DFT results

Compound & Space group & Case & Functional & Remark & Electron band mass [m0] \\
\hline
PtCsFrH₂ & P4/mmm & 2/2 superlattice & r2SCAN & - & 0.47 \\
AlAuS₂ & P3m1 & - & HSE06 & doubtful & 0.19 \\
NiPtO4 & P-3m1 & 1 + 1 superlattice & LDA+U & doubtful: the gap is so narrow that the bands may be inverted & 0.88 \\
Mo₂CaSrO₈ & P-1 & 2/2 superlattice & r2SCAN & - & 2.68 \\
Cu₃KCsRbP₂ & R3m & 1/1 superlattice & HSE06 & - & 0.47 \\
CsScO2 & R-3m & - & HISS & - & 0.42 \\
PNBr₂ & Cmc2₁ & - & rev-vdW-DF2 & - & 1.17 \\
RbBrCl2 & R-3m & - & PBEsol & - & 0.96 \\
In₂As₂TeSSe₄ & P3m1 & 1/1 superlattice & r2SCAN+rVV10 & doubtful & 0.26 \\
delafossite CuGaO2 & R-3m & - & PBEsol+U & - & 0.37 \\
BaCsSb & P6₃/mmc & - & HSEsol & - & 0.26 \\
GaAlBeTe₄ & I-4 & 1/1 superlattice & r2SCAN & - & 0.35 \\
ZnMgS₂ & P3m1 & 2/2 superlattice & PBEsol & - & 0.21 \\
CaSn2Se3 & P-3m1 & - & mBJ & - & 0.24 \\
B₂AsP & Pmc2₁ & - & MGGAC & - & 0.30 \\
Ga₂InAlAs₄ & Pc & 2/2 superlattice & PBEsol & doubtful: the gap is so narrow that the bands may be inverted & 0.03 \\
In2NbVO8 & C2/m & 2 + 2 superlattice & r2SCAN & - & 2.92 \\
InHg₂LiSe₂S₂ & C2 & 1/1 superlattice & LDA & - & 0.08 \\
tetragonal BaO₂ & - & - & OFR2 & - & 0.57 \\
Ag₂KFrTe₂ & P-3m1 & - & MS-B86bl & - & 0.07 \\
Ag₂O₃ & Fdd2 & - & PBEsol & - & 0.90 \\
Zn₄S₂SeTe & P-4m2 & - & PBEsol & - & 0.12 \\
Ba4SbBiO & I4mm & - & r2SCAN & - & 0.23 \\
B₄SbAsP₂ & Pm & 2/2 superlattice & r2SCAN & - & 0.31 \\